First-principles data

compound; system; method; remark; lower limit of the base-10 logarithm of the rate of uptake on TiN(100) relative to that on SiO2 at 150 °C; lower limit of the base-10 logarithm of the rate of uptake on TiN(100) relative to that on SiO2 at 250 °C; lower limit of the base-10 logarithm of the rate of uptake on TiN(100) relative to that on SiO2 at 350 °C; upper limit of the base-10 logarithm of the uptake rate on TiN(100) relative to SiO2 at 150 °C; upper limit of the base-10 logarithm of the uptake rate on TiN(100) relative to SiO2 at 250 °C; upper limit of the base-10 logarithm of the uptake rate on TiN(100) relative to SiO2 at 350 °C
bare TiN(100) versus amorphous SiO2 with 4.1 OH per nm²; "initial uptake of bis(tert-butylimido)bis(dimethylamido)molybdenum after the inhibitor ethanol (100 Pa; a layer with a one-molecule gap in each cell wherever it stays), precursor at 10 Pa"; transition-state theory on rev-vdW-DF2//r²SCAN+rVV10 (no better than guessing on published processes); "this method missed its lab check on sticking probabilities; first steps on ideal surfaces, not a film's selectivity; one patch of a glass that a learned potential made; the limits are for a further step that takes 1 s or no time; the slab has a lower form; this approach missed its lab check on selectivity; uptake on SiO2 may be too high; uptake on TiN(100) may be too low"; -33.0; -31.1; -29.8; -30.4; -26.7; -24.2